Computed values

MgSc₂Pd₃ (P4/mmm, no. 123), +3.6% uniaxial strain along [110] | HSE06 hybrid DFT | lowest optical phonon at the zone centre (negative if imaginary) 73.44 cm⁻¹
Na₂YBiO₄ (P2/m, no. 10) | DFT (PBEsol) | lowest optical phonon at the zone centre (negative if imaginary) 69.56 cm⁻¹ | mean electronic relative permittivity 4.534 | long-wavelength refractive index (mean over directions) 2.129
Al₂SeS (P3m1, no. 156) | BEEF-vdW | lowest optical phonon at the zone centre (negative if imaginary) 16.12 cm⁻¹
Sn2Ge5Si (P3m1), -3% uniaxial strain along [0001] | PET-OMat-S (machine-learned potential) | lowest optical phonon at the zone centre (negative if imaginary) 35.72 cm⁻¹
AgAuSn₂ (P4/mmm, no. 123) | r2SCAN meta-GGA | lowest optical phonon at the zone centre (negative if imaginary) 13.83 cm⁻¹
Zr₂Mg (I4/mmm, no. 139) | PET-OMAD-S (machine-learned potential) | lowest optical phonon at the zone centre (negative if imaginary) 121.2 cm⁻¹
FeB-type TiSi (Pnma, no. 62), +1.6% biaxial strain in the (100) plane | DFT (PBEsol) | lowest optical phonon at the zone centre (negative if imaginary) 166.8 cm⁻¹
LiLa2CuO2S2 (P-4m2) | r2SCAN+D4 | lowest optical phonon at the zone centre (negative if imaginary) 73.05 cm⁻¹ | mean electronic relative permittivity 5.792 | long-wavelength refractive index (mean over directions) 2.407 | birefringence (extraordinary less ordinary index) -0.114
LaPtBiO₆ (P312, no. 149) | MACE-MPA-0 (machine-learned potential) | lowest optical phonon at the zone centre (negative if imaginary) 89.22 cm⁻¹
Pd₂Ag₂Zn (I4/mmm, no. 139) | PET-OMat-S (machine-learned potential) | lowest optical phonon at the zone centre (negative if imaginary) 83.77 cm⁻¹
Ta₂RhRu (P4/mmm, no. 123) | PET-OMat-S (machine-learned potential) | lowest optical phonon at the zone centre (negative if imaginary) 82.01 cm⁻¹
CdI2-type SiS₂, +3% biaxial strain in the (0001) plane | HSE06+D3 | lowest optical phonon at the zone centre (negative if imaginary) 238.4 cm⁻¹